Computed values

r²SCAN run on CsCl-type MgLa finished: energy of formation = -0.12 eV per atom [experimental value: formation enthalpy -24.3 kJ/mol (298 K)]
GGA-PBEsol run on Ag5 Ni1 Rh4 (P3m1, No. 156) finished: energy of formation = 0.18 eV per atom
MACE-MPA-0 (machine-learned potential) run on Ge3Si (Pmma) finished: energy of formation = 0.01 eV per atom
GGA-PBEsol run on Nb1 Re1 (Cmmm, No. 65) finished: energy of formation = -0.16 eV per atom
r²SCAN run on Bi3 Ge1 O7 (C2221, No. 20) finished: energy of formation = -1.35 eV per atom
PET-MAD-S 1.6 (machine-learned potential) run on Ga1 In5 P6 (C2/m, No. 12) finished: energy of formation = -0.08 eV per atom
PBEsol+D3 run on ordered NaBr0.5I0.5 (R-3m, No. 166) finished: energy of formation = -1.80 eV per atom
HSE run on Hf2 N6 Nb3 Ru1 (Amm2, No. 38) finished: energy of formation = -1.00 eV per atom
r2SCAN+D3(BJ) run on C3H3N7O3 (P-1, No. 2) finished: energy of formation = 0.03 eV per atom
MS-PBEl run on Ga6 Pt1 Sr1 (P4/mmm, No. 123) finished: energy of formation = -0.53 eV per atom
HSE run on Hf3 Se8 Ta1 (P-3m1, No. 164) (remark: doubtful: it includes the strain energy of another functional's geometry) finished: energy of formation = -1.35 eV per atom
PET-MAD-S 1.6+D3(BJ) (machine-learned potential) run on C6H18Si2Te (C2/c) finished: energy of formation = -0.22 eV per atom